trigonal As₂AuCdLa [P3m1] by vdW-DF2 -> formation energy from the elements -0.69 eV per atom
tetragonal CuIn₃Lu₄ [P4/mmm] by DFT-r2SCAN -> a 3.409 angstrom, c 16.05 angstrom, calculated density 9.863 g/cm3, mean distance to the closest neighbouring atom 3.100 angstrom, minimum first-shell distance around Cu 2.915 angstrom, distance from Cu to its farthest first-shell neighbor 2.915 angstrom
orthorhombic Ni₄Os [Immm] by PET-OMat-S (machine-learned potential) -> shear modulus (VRH average) 102.9 GPa, E_VRH 268.9 GPa, νH 0.307, longitudinal acoustic velocity (polycrystalline average) 5.496 km/s, transverse sound velocity vt of the polycrystalline aggregate 2.902 km/s, elastic Debye temperature θD 427.3 K
trigonal ordered LaCoZn₀.₅Cd₀.₅ [P3̄m1] by MACE-MPA-0 (machine-learned potential) -> mean atomic volume 22.2 Å^3/atom
monoclinic Ge₂NiPdSi₂Zr₄ [Cm] by DFT-HSE06 -> computed band gap Eg 0.00 eV
monoclinic AsFS₃ [Pc] by PBEsol+D3(BJ) (remark: doubtful: it includes the strain energy of another functional's geometry) -> formation energy from the elements -0.42 eV per atom
tetragonal V₈W [I4/mmm] by HSEsol -> DOS near EF (about ±0.2 eV) 1.037 states/eV per atom
orthorhombic Ag₄Au₃ [Immm], +2.25% uniaxial strain along [100] by DFT-r2SCAN -> DOS near EF (about ±0.2 eV) 0.245 states/eV per atom, energy relative to the unstrained structure 1.823 meV atom⁻¹, σ_uniaxial (tensile > 0) 1.525 GPa
monoclinic ordered Mg₀.₆Zn₀.₄Te [Cm], on the lattice of Cd3Zn2Te5 by DFT-PBEsol -> hole eff. mass (directional harmonic avg.) 0.304 m0
tetragonal Ca₂FNiO₃ [P4/nmm] by DFT-HSE06 -> mean atomic volume 11.8 Å^3/atom
ordered SnS₀.₅Se₀.₅, two-dimensional crystal by WC -> electron affinity (EA) 3.41 eV
cubic Xe [Im3̄m], at 2 GPa by SCAN0 -> computed lowest direct band-gap energy E_dir 8.544 eV; vs measured: Xe (solid, Fm-3m) at ambient pressure: band gap = 9.28 eV (exciton absorption spectrum)